1. ferroelectric NaNO₂, (1 1 0) slab, 6.1 Å film: r2SCAN meta-GGA average nearest-neighbour interatomic distance 1.539 Å, geometric slab thickness excluding atomic radii 3.944 Å, closest atom–atom distance 1.256 Å
2. NaBi (P4/mmm), (110) surface, 7.2 Å film: DFT (PBEsol) average nearest-neighbour interatomic distance 3.373 Å, geometric slab thickness excluding atomic radii 5.496 Å, closest atom–atom distance 3.346 Å
3. LiAlS₂ (R3m, No. 160), (112̄0) slab, 11.3 Å film: DFT (PBEsol) average nearest-neighbour interatomic distance 2.228 Å, geometric slab thickness excluding atomic radii 10.48 Å, closest atom–atom distance 2.110 Å
4. LaRhGe₃ (I4mm, No. 107), (1 0 0) slab, 4.5 Å film: DFT (PBE) average nearest-neighbour interatomic distance 2.630 Å, geometric slab thickness excluding atomic radii 2.662 Å, closest atom–atom distance 2.477 Å
5. FeCoB₂ (Pmc2₁, No. 26), (0 1 0) slab, 7.8 Å film: DFT (PBEsol) average nearest-neighbour interatomic distance 1.911 Å, geometric slab thickness excluding atomic radii 6.730 Å, closest atom–atom distance 1.709 Å
6. SnSi₄C₃Ge₂ (P3m1, No. 156), (112̄0) slab, 3.5 Å film: DFT (PBEsol) average nearest-neighbour interatomic distance 1.932 Å, geometric slab thickness excluding atomic radii 3.046 Å, closest atom–atom distance 1.767 Å
7. GeBiSbTe4 (R3m), sheet, 2 layers: rev-vdW-DF2 average nearest-neighbour interatomic distance 2.999 Å, out-of-plane distance between the outermost atoms 25.24 Å, average interlayer spacing 14.06 Å
8. SrAlGe, (11-20) film, about 11 Å thick (on the ordered crystal's own axes), with Zn for the outermost Al: DFT (PBEsol) average nearest-neighbour interatomic distance 2.695 Å, out-of-plane distance between the outermost atoms 8.871 Å, minimum distance d_min from a substitution site to any atom in the rest of the slab 2.380 Å
9. TlGaTe₂ (I4/mcm, No. 140), (1 0 1) slab, 7.9 Å film: DFT (PBEsol) average nearest-neighbour interatomic distance 2.739 Å, geometric slab thickness excluding atomic radii 6.264 Å, closest atom–atom distance 2.478 Å
10. PAsO₄ (Pnma, No. 62), sheet, 2 layers: r²SCAN+D3(BJ) average nearest-neighbour interatomic distance 1.575 Å, out-of-plane distance between the outermost atoms 9.249 Å, average interlayer spacing 4.131 Å
11. Hg₂MgSeTe₂ (I4̄m2, No. 119), (1 0 0) slab, 9.2 Å film: DFT (PBE) average nearest-neighbour interatomic distance 2.730 Å, geometric slab thickness excluding atomic radii 7.438 Å, closest atom–atom distance 2.652 Å
12. Mo₃S₄Se₂ (Cm, No. 8), sheet, 2 layers: PBE+D3(BJ) average nearest-neighbour interatomic distance 2.428 Å, out-of-plane distance between the outermost atoms 9.440 Å, average interlayer spacing 6.137 Å